Calculated properties

ordered NbSe0.5S0.5 in #8 / AM05 / calculated bandgap energy 0.0 eV